Calculated properties

aqueous [Mn(H3SiO4)(H2O)5]²⁺ (octahedral, quintet, ligand bound by 1 O, protonated at O ×3; ligand, in any protonation state: silicate) was studied in ωB97M-V/SMD//B3LYP-D4 with no outer waters, where its intrinsic atomic orbital charge on Mn equals 1.74 e, its intrinsic atomic orbital charge on the H3SiO4 ligand equals -0.41 e, its mean intrinsic atomic orbital charge per water ligand equals 0.13 e, its intrinsic atomic orbital charge on the most positive H equals 0.458 e and its spin population on Mn equals 3.83.

the aqueous species Mn(C3H3O4)(H2O)4⁺ (octahedral, sextet, ligand bound by 2 carboxyl O, protonated at carboxyl O; ligand, in any protonation state: malonate) was studied in ωB97M-V/SMD//B3LYP-D4 with no outer waters, where its intrinsic atomic orbital charge on Mn equals 1.46 e, its intrinsic atomic orbital charge on the malonate ligand equals -0.79 e, its mean intrinsic atomic orbital charge per water ligand equals 0.08 e, its intrinsic atomic orbital charge on the most positive H equals 0.438 e and its spin population on Mn equals 4.80.